First-principles data

- orthorhombic Si2N2O (Cmc2_1, orthorhombic), Cr_i center, in the lowest form on its migration path: HSE06 hybrid DFT (remark: a rival form or path lies close; the supercell may bias an open shell's anisotropy; not checked against measurements) lowest eigenvalue of the elastic dipole tensor in charge state +2, with the Fermi level at the VBM (positive for lattice expansion) -11.2 eV, middle principal elastic dipole moment at charge +2, Fermi level at VBM (sign convention: positive expands the crystal) -6.2 eV, P_1 in the +2 charge state for E_F = E_v (elastic dipole principal values ordered P_1 ≥ P_2 ≥ P_3, positive for dilatation of the crystal) -2.2 eV
- transition state for C diffusion into the stepped Rh(211) surface, 1.4 C atoms/nm², between its most stable site on the surface and that up to 2.15 Å deep: rev-vdW-DF2 wavenumber ν̃ of the lower of two localised C modes across the path in a static lattice 591 1/cm, C local vibrational mode (LVM) frequency, higher of two normal to the migration path, host frozen 830 1/cm
- monoclinic ZrO2 (P21/c), Ca on Zr's site next to a vacancy of O, charge -2, on the O site with 3 Zr at 2.05 to 2.16 Å, atom: Zr with 6 O at 2.05 to 2.33 Å, 2.0 Å from the defect: HSE06 ΔSCF on r2SCAN geometries (remark: such values missed their lab check, which had only other elements) Zr 3d core-level shift relative to the perfect crystal -1.86 eV
- Eu:HfO2 in the antipolar Pbca phase, 12.5 cation% Eu, with compensating V_O on 3.12% of O sites, stress-free, one quasi-random Hf28Eu4O62 cell: r2SCAN+rVV10 CN_eff(Eu) 6.8, mean interatomic distance from Eu to its bonded neighbors 2.326 Å, CN_eff(Hf) 6.6, mean interatomic distance from Hf to its bonded neighbors 2.127 Å, CN_eff(O) 3.3, mean interatomic distance from O to its bonded neighbors 2.139 Å
- the aqueous cleavage of the Si-F bond of Si(OH)3-F by water (helped by F⁻), 3 further explicit waters, etchant at 1 mol/L, associative path: ωB97M-V/SMD//B3LYP-D4 (remark: this method missed its lab check) product complex (PC) electronic energy relative to infinitely separated reactants -54.3 kJ/mol
- α-cristobalite SiO2(101) slab bearing 4.9 single silanols (≡Si-OH) per square nanometer of surface, band of the bend of OH bonded to Hf and Si (one mode per cell) at the reacting site after the step O-HfCl3* + iPrOH → O-HfCl2(OiPr)* + HCl (earlier: HfCl4 binds at O-H and loses Cl as HCl), 1.6 nm² cell: DFT (PBEsol) (remark: such values missed their lab check in r2SCAN+rVV10; another conformer than in r2SCAN+rVV10; the product may have lower forms) ω_harm 1125 1/cm
- orthorhombic (Pca2_1) Hf0.5Zr0.5O2(001) ferroelectric capacitor with Ti-terminated TiN(111) electrodes at zero bias, 8 cation planes thick, ordered alloy, rock-salt TiN strained to fit the film, single domain, polarization counted from cubic fluorite, with Ga in place of all the outermost cations and 1/2 O removed for each outermost cation at its top interface, polarized toward the top interface, at the interface that the polarization points away from: r2SCAN+rVV10 (remark: not checked against measurements; an interface reacted) 2D density of O(film)···Ti(electrode) close contacts 22.7 per nm², shortest distance from a film oxygen atom to an electrode titanium atom 2.08 Å, mean contact distance d(O_film–Ti_electrode) 2.16 Å, 2D density of Zr(film)···Ti(electrode) close contacts 12.6 per nm², shortest distance from a film zirconium atom to an electrode titanium atom 2.93 Å, mean contact distance d(Zr_film–Ti_electrode) 3.43 Å
- H/Si(110) (H-capped everywhere but the reacting site), band of the Si-C stretch of CH3 bonded to Si (one mode per cell) at the reacting site after the step Ga(CH3)3(g) → Ga(CH3)2* + CH3* (at two bonded surface atoms (bare Si and bare Si)), 1.3 nm² cell: rev-vdW-DF2 (remark: the product may have lower forms) ω_harm 660 1/cm
- tetragonal Al3Os2 (I4/mmm, tetragonal), freestanding 0.22 nm thick membrane with (110) surface orientation, made, 1 atomic layer: RPBE on rescaled r2SCAN geometries (remark: this method missed its lab check on elements' work functions) electron work function 4.73 eV
- wurtzite ZnO, P_O center: DD-RSH-CAM (remark: an unsure finite-size correction; the host's gap may be too wide; this method missed its lab check) ε(5+/7+) − E_v 0.83 eV, E_c − ε(5+/7+) 3.12 eV
- N diffusion along the coincidence interface of Cu(111) with bcc Ta(110), matched at 14:10 surface cells, rotated by 10.2°, Ta strained by 3.1% and -2.7%: r2SCAN meta-GGA (remark: this method missed its lab check; an idealized interface; the defect probably lies lower away from the interface) energy of N in the substitutional position above its ground-state configuration there 0.77 eV, ΔE(N_i) relative to the most stable N state there 0.00 eV
- hydroxylated monoclinic HfO2(-111) with 2.3 terminal OH, 2.3 bridging OH and 2.3 H2O per nm², reaction O-H* + InMe3 → O-InMe2* + CH4 (first ligand exchange), 1.31 nm² cell: r2SCAN+rVV10 (remark: this method missed its lab check on barriers) ΔE_TS with reactants at infinite separation as reference -0.54 eV, activation energy of the reverse reaction starting from the adsorbed products 1.92 eV